According to PBEsol, AgAlSTe [Pmm2, No. 25] has a computed band gap of 0.0 eV.